DFT results

CrY2K3Se6 (C2/m, #12) was studied in r²SCAN+rVV10, where its nearest neighbours (Cr–Se) equals 2.64 Å, its nearest neighbours (Y–Se) equals 2.86 Å and its nearest neighbours (K–Se) equals 3.20 Å.
Within r2SCAN, Cu5Pd6Ge (Cmmm, #65) is found to have a nearest neighbours (Pd–Ge) of 2.54 Å and a nearest neighbours (Pd–Cu) of 2.55 Å.
Within r2SCAN, Sr2Ir2Si2B (C2/m) is found to have a nearest neighbours (Ir–B) of 1.95 Å, a nearest neighbours (Ir–Si) of 2.38 Å and a nearest neighbours (Sr–B) of 2.89 Å.
Ga7Cu5Ba (Imm2, #44) was studied in r2SCAN, where its nearest neighbours (Cu–Ga) equals 2.54 Å, its nearest neighbours (Ga–Ga) equals 2.63 Å and its nearest neighbours (Ba–Ga) equals 3.13 Å.
Within r2SCAN, ZnV4C2Sb (P-6m2, #187) is found to have a nearest neighbours (V–C) of 2.03 Å, a nearest neighbours (V–Zn) of 2.75 Å and a nearest neighbours (V–Sb) of 2.80 Å.
PtIr7 (Fm-3m, #225) was studied in r2SCAN, where its nearest neighbours (Ir–Ir) equals 2.73 Å and its nearest neighbours (Ir–Pt) equals 2.73 Å.
Ag2YSb2 (Cmcm, #63) was studied in r2SCAN, where its nearest neighbours (Ag–Sb) equals 2.87 Å, its nearest neighbours (Ag–Ag) equals 2.88 Å, its nearest neighbours (Sb–Sb) equals 3.04 Å and its nearest neighbours (Y–Sb) equals 3.18 Å.
Within r2SCAN, MnTiSi (Pnma, #62) is found to have a nearest neighbours (Mn–Si) of 2.40 Å and a nearest neighbours (Ti–Si) of 2.60 Å.
MgRuRh6 (P4/mmm) was studied in r2SCAN, where its nearest neighbours (Rh–Rh) equals 2.66 Å, its nearest neighbours (Ru–Rh) equals 2.66 Å and its nearest neighbours (Mg–Rh) equals 2.69 Å.
Ga3Zn6Ba2 (P-62m, #189) was studied in r2SCAN, where its nearest neighbours (Zn–Zn) equals 2.52 Å, its nearest neighbours (Zn–Ga) equals 2.54 Å and its nearest neighbours (Ba–Ga) equals 3.38 Å.
Within r²SCAN+rVV10, SnCeK2Te4 (P2/m, #10) is found to have a nearest neighbours (Sn–Te) of 3.12 Å, a nearest neighbours (Ce–Te) of 3.16 Å and a nearest neighbours (K–Te) of 3.49 Å.
Within r²SCAN+rVV10, LaPbBr5 (P2_1/m, #11) is found to have a nearest neighbours (La–Br) of 2.91 Å and a nearest neighbours (Pb–Br) of 2.97 Å.
Within r2SCAN, ZrHfGe (P-62m, #189) is found to have a nearest neighbours (Hf–Ge) of 2.67 Å and a nearest neighbours (Zr–Ge) of 2.94 Å.
Y2RhPt9 (P4/mmm) was studied in r2SCAN, where its nearest neighbours (Pt–Pt) equals 2.77 Å, its nearest neighbours (Rh–Pt) equals 2.77 Å and its nearest neighbours (Y–Pt) equals 2.85 Å.
EuNi2Sb2 (I4/mmm) was studied in r2SCAN, where its nearest neighbours (Ni–Sb) equals 2.50 Å and its nearest neighbours (Eu–Sb) equals 3.43 Å.
Within r2SCAN, PdZrHf (P4/nmm, #129) is found to have a nearest neighbours (Hf–Pd) of 2.87 Å and a nearest neighbours (Zr–Pd) of 2.91 Å.
Within r2SCAN, ZnBaSi (P-6m2, #187) is found to have a nearest neighbours (Zn–Si) of 2.50 Å and a nearest neighbours (Ba–Zn) of 3.51 Å.
C13H9NO6 (P-1, #2) was studied in r²SCAN+rVV10, where its nearest neighbours (H–O) equals 1.03 Å, its nearest neighbours (C–H) equals 1.08 Å, its nearest neighbours (C–O) equals 1.20 Å, its nearest neighbours (O–N) equals 1.23 Å and its nearest neighbours (C–C) equals 1.37 Å.
Within r²SCAN+rVV10, CsAs2Te4 (P1, #1) is found to have a nearest neighbours (As–Te) of 2.56 Å, a nearest neighbours (Cs–As) of 3.71 Å and a nearest neighbours (Cs–Te) of 3.75 Å.
Within r2SCAN, rhombohedral Fe7Th2 is found to have a nearest neighbours (Fe–Fe) of 2.51 Å and a nearest neighbours (Th–Fe) of 2.98 Å.
Tl2GeO3 (Cmc2_1, #36) was studied in r²SCAN+rVV10, where its nearest neighbours (Ge–O) equals 1.72 Å and its nearest neighbours (Tl–O) equals 2.49 Å.
AuMoTa (P2_1/m, #11) was studied in r2SCAN, where its nearest neighbours (Ta–Mo) equals 2.74 Å and its nearest neighbours (Ta–Au) equals 2.79 Å.
Co2MnNb (P4/mmm, #123) was studied in r2SCAN, where its nearest neighbours (Mn–Co) equals 2.58 Å and its nearest neighbours (Nb–Co) equals 2.58 Å.
Ga3NiSr2 (Pmm2, #25) was studied in r2SCAN, where its nearest neighbours (Ni–Ga) equals 2.38 Å, its nearest neighbours (Ga–Ga) equals 2.50 Å, its nearest neighbours (Sr–Ga) equals 3.29 Å and its nearest neighbours (Sr–Ni) equals 3.32 Å.